Computed values

hexagonal lithium iodate was studied in r²SCAN+rVV10, where its net magnetization equals 0.00 μ_B/atom.